Calculated properties

At the level of a mean-field microkinetic model on optB88-vdW//rev-vdW-DF2 (worse than guessing on published processes), thermal ALD of TiN on N/Ti-terminated TiN(100) using TiI4 and then NH3 (doses: 10 Pa for 2 s then 100 Pa for 10 s, with 5 s purges) (remark: this model missed its lab check; the model lacks some of a nitride's states, so a lack of growth may be false; no growth of TiN; that may be false, as this functional puts deposition too far uphill) shows a net N GPC at 400 °C of 0.00 atoms/nm² and a net Ti GPC at 400 °C of 0.00 atoms/nm².